Calculated properties

## tetragonal LaLuAl₂O₆ (space group I4̄2m, No. 121)
PBE results
lowest zone-centre optic mode frequency (negative when imaginary): -152.3 cm⁻¹

## BaMgCd4Sb4 (space group P2/m)
PBE results
lowest zone-centre optic mode frequency (negative when imaginary): -38.99 cm⁻¹

## trigonal ordered SnS₁.₅Se₀.₅ (space group P3m1, No. 156), at 2 GPa
PBE+D3(BJ) results
lowest zone-centre optic mode frequency (negative when imaginary): 38.13 cm⁻¹

## hexagonal ZrN (space group P6₃/mmc, No. 194), -3% uniaxial strain along [1-100]
PBE results
lowest zone-centre optic mode frequency (negative when imaginary): 168.9 cm⁻¹

## orthorhombic LaAu (space group Cmcm, No. 63), +1% biaxial strain in the (001) plane
r2SCAN results
lowest zone-centre optic mode frequency (negative when imaginary): 58.37 cm⁻¹

## hexagonal ScB₂N₃ (space group P6₃/mcm, No. 193), on the lattice of AlB2N3
rev-vdW-DF2 results
lowest zone-centre optic mode frequency (negative when imaginary): -280.0 cm⁻¹

## α-Ti (space group P63/mmc), +0.5% biaxial strain in the (0001) plane
PBE results
lowest zone-centre optic mode frequency (negative when imaginary): 134.5 cm⁻¹

## TaNb4N5 (space group R-3m)
PET-OMAD-S (machine-learned potential) results
lowest zone-centre optic mode frequency (negative when imaginary): 83.41 cm⁻¹

## trigonal Co₂Al (space group P3̄m1, No. 164)
EAM (force field) results
lowest zone-centre optic mode frequency (negative when imaginary): 105.2 cm⁻¹

## L10 CoPt (space group P4/mmm, No. 123)
MACE-MPA-0 (machine-learned potential) results
lowest zone-centre optic mode frequency (negative when imaginary): 146.9 cm⁻¹

## InGa3SbAs3 (space group Pmm2)
PET-OMAD-S+D3(BJ) (machine-learned potential) results
lowest zone-centre optic mode frequency (negative when imaginary): 38.74 cm⁻¹

## MnFePtCo9 (space group P3m1)
MACE-MPA-0 (machine-learned potential) results
lowest zone-centre optic mode frequency (negative when imaginary): 80.81 cm⁻¹

## Al2PAs (space group P-4m2)
PBEsol results
lowest zone-centre optic mode frequency (negative when imaginary): 83.61 cm⁻¹

## rhombohedral ordered InGa₀.₅Al₀.₅S₃ (space group R3, No. 146)
MACE-MPA-0 (machine-learned potential) results
lowest zone-centre optic mode frequency (negative when imaginary): 66.33 cm⁻¹

## tetragonal CaCuSe₂ (space group P4/mmm, No. 123)
PBEsol results
lowest zone-centre optic mode frequency (negative when imaginary): -53.17 cm⁻¹

## tetragonal Pb₂SnTiO₆ (space group P4mm, No. 99)
MACE-MPA-0+D3(BJ) (machine-learned potential) results
lowest zone-centre optic mode frequency (negative when imaginary): 22.27 cm⁻¹

## orthorhombic SbB₂N₃ (space group Cmc2₁, No. 36)
SevenNet-l3i5 (machine-learned potential) results
lowest zone-centre optic mode frequency (negative when imaginary): 26.52 cm⁻¹

## orthorhombic CsAuTe (space group Pmma, No. 51)
PBEsol results
lowest zone-centre optic mode frequency (negative when imaginary): 36.50 cm⁻¹

## monoclinic ordered Sc₀.₅In₀.₂₅Al₀.₂₅N (space group C2/m, No. 12), +2.4% uniaxial strain along [100], other dimensions held
PBEsol results
lowest zone-centre optic mode frequency (negative when imaginary): 140.1 cm⁻¹

## fluorite-type PtAl2 (space group Fm-3m), -1% biaxial strain in the (001) plane
MEAM (force field) results
lowest zone-centre optic mode frequency (negative when imaginary): -36.48 cm⁻¹

## PbZn4Se5 (space group Imm2)
MACE-MPA-0 (machine-learned potential) results
lowest zone-centre optic mode frequency (negative when imaginary): 19.27 cm⁻¹

## orthorhombic Hf₃MoN₄ (space group Cmmm, No. 65)
PET-MAD-S 1.6 (machine-learned potential) results
lowest zone-centre optic mode frequency (negative when imaginary): -178.8 cm⁻¹

## rhombohedral MgZnNI (space group R3m, No. 160)
PET-OMat-S (machine-learned potential) results
lowest zone-centre optic mode frequency (negative when imaginary): 39.16 cm⁻¹

## tetragonal Ca₂TiSnO₆ (space group P4mm, No. 99)
PBEsol results
lowest zone-centre optic mode frequency (negative when imaginary): 21.28 cm⁻¹
orientationally averaged electronic relative permittivity ε_r,∞: 4.795
isotropically averaged refractive index n(λ → ∞): 2.190
birefringence (n_e − n_o): -0.038